{"compound": "ordered Cd0.2Mg0.8S0.4Te0.6", "space_group": "Cm", "method": "r²SCAN", "formation energy [eV/atom]": -1.14}
{"compound": "Rb2ScInI4Br2", "space_group": "P-1", "method": "r²SCAN", "volume [Å³/atom]": 42.2}
{"compound": "GeTe2", "space_group": "Pbcn", "system": "+2.25% shear, axes [100] and [001]", "method": "r²SCAN", "mean distance to the nearest neighbour [Å]": 2.848, "shortest distance from Ge to its first shell of neighbours [Å]": 2.908, "longest distance from Ge to its first shell of neighbours [Å]": 3.188}
{"compound": "Au3PSe4", "space_group": "Pmn21", "method": "vdW-DF3-opt1", "remark": "doubtful: the gap is so narrow that the bands may be inverted", "electron effective mass [m_e]": 0.39}
{"compound": "InAl2P2As", "space_group": "I-4m2", "method": "HSE03", "remark": "doubtful", "electron effective mass [m_e]": 0.33}
{"compound": "YZrAl4", "space_group": "F-43m", "method": "SOGGA11", "remark": "without LO-TO splitting", "highest zone-center phonon [cm-1]": 407}
{"compound": "Li4CaN2", "space_group": "I4_1/amd", "method": "GGA-PBEsol", "elastic constant C13 [GPa]": 28.97, "elastic constant C33 [GPa]": 120.3, "elastic constant C44 [GPa]": 27.83, "Poisson's ratio (Hill average)": 0.257, "longitudinal speed of sound in a polycrystal [km/s]": 7.815, "transverse speed of sound in a polycrystal [km/s]": 4.468}
{"compound": "Ca6Mg3AgAu2", "space_group": "Cmmm", "method": "GGA-PBEsol", "density [g/cm³]": 4.253, "mean distance to the nearest neighbour [Å]": 3.163, "lattice constant a [Å]": 5.146, "lattice constant b [Å]": 15.45, "lattice constant c [Å]": 8.008, "mean distance from Au to its 8 nearest neighbours [Å]": 3.090}
{"compound": "Ti3Pb", "space_group": "P63/mmc", "method": "r2SCAN+rVV10", "volume [Å³/atom]": 18.2}
{"compound": "MgLu2Ag", "space_group": "Fm-3m", "method": "HSE", "formation energy [eV/atom]": -0.16}
{"compound": "ordered LiTa0.5Nb0.5O3", "space_group": "P1", "method": "r²SCAN", "volume [Å³/atom]": 12.3}
{"compound": "Ge7C", "space_group": "Amm2", "system": "+1.6% biaxial strain in the (001) plane", "method": "r²SCAN", "remark": "without LO-TO splitting", "highest zone-center phonon [cm-1]": 521}
{"compound": "SbCu", "space_group": "P6_3/mmc", "method": "GGA-PBEsol", "resistivity at 300 K [μΩ cm]": 10.9}
{"compound": "AlB2-type CaSi2", "system": "under an applied pressure of 2.5 GPa", "method": "BLYP", "density of states within about 0.2 eV of the Fermi level [states/eV per atom]": 0.543, "mean Fermi velocity [10⁵ m/s]": 6.527}
{"compound": "Hf2W3", "space_group": "R-3m", "system": "on the lattice of Ti2W3", "method": "DFT-LDA", "calculated band gap [eV]": 0.00}
{"compound": "Li4AgI5", "space_group": "R3m", "method": "vdW-DF-C09", "remark": "without LO-TO splitting", "highest zone-center phonon [cm-1]": 344}